First-principles data

Within HSE06, a complex of Cl replacing O and N replacing O in monoclinic zirconia (No. 14) (charge +1, spin 1/2, on the O site with 3 Zr at a mean 2.09 Å and the O site with 3 Zr at a mean 2.09 Å, about C1 symmetry, nucleus: Zr with 5 O at 2.05 to 2.19 Å, 1 N at 2.23 Å and 1 Cl at 2.45 Å, 2.23 Å from the atom with the most spin) (remark: this charge is never the stable one; the isotropic part is numerically unsure by about 3 MHz; the isotropic part lacks core polarization) is found to have an A(⁹¹Zr) principal value (smallest in magnitude) of 9.43 MHz, an A(⁹¹Zr) principal value (middle in magnitude) of 9.72 MHz and a zirconium-91 principal hyperfine coupling (largest in magnitude) of 11.2 MHz.